r2SCAN meta-GGA gives an Y-for-Al substitution in wurtzite aluminum nitride (q = 0) (remark: such values missed their lab check, which had only other elements) an initial-state Al 2p core-level binding-energy shift relative to the perfect crystal, averaged over 3 atoms 3.1 Å from the defect center of -0.04 eV, an initial-state Al 2p core-level binding energy shift relative to the pristine crystal, averaged over 6 atoms at 3.2 Å from the defect center (lower value of 2 inequivalent site types at that distance) of -0.09 eV, an initial-state Al 2p core-level shift (CLS, binding-energy scale) from pristine bulk for one atom in the shell 3.2 Å from the defect center, higher in value of the shell's 2 site classes of -0.02 eV and an Al 2p XPS binding energy shift from the pristine host (initial-state approximation, one atom 4.9 Å away from the defect center) of 0.27 eV.